{"formula": "amorphous InGaZnO4 of low density (5.53 g/cm³)", "case": "O atom (bonded to 2 In, 1 Ga and 1 Zn; 3.49 Å from the defect) at interstitial H (charge +1; as a hydroxyl; nearest metals Ga at 2.5 Å, In at 2.7 Å, In at 2.7 Å, In at 2.8 Å and Zn at 3.1 Å)", "xc": "r2SCAN", "remark": "such values missed their lab check; a learned potential made the glass", "electric quadrupole coupling constant C_Q of the O-17 nucleus [MHz]": 2.85, "asymmetry parameter η of the electric field gradient tensor": 0.55}
{"formula": "In-Ga-Zn oxide (amorphous, 3:1:1 metal atomic ratio)", "case": "O atom (of a hydroxyl; neighbours In at 2.13 Å (which has 6 O), In at 2.18 Å (6 O), In at 2.25 Å (6 O); H at 0.975 Å; 0.98 Å from the defect) at interstitial H (charge +1; as a hydroxyl; nearest metals In at 2.4 Å, In at 2.5 Å, In at 2.6 Å, Ga at 3.1 Å and In at 3.1 Å)", "xc": "r2SCAN", "remark": "not checked against measurements; a learned potential made the glass; without the cell's charged background, about 0.2 eV higher per unit of positive charge; with the core hole its sign may differ", "ΔEB(O 1s, initial state) with respect to the pristine-film O average [eV]": 1.19, "initial-state O 1s core-level binding energy shift relative to the same atom in the defect-free structure [eV]": 2.02}